First-principles data

LiNa5F6 in C2/m
functional: PBE
shortest bond length from F to its first coordination sphere: 2.197 angstrom
maximum first-shell bond length around fluorine: 2.387 angstrom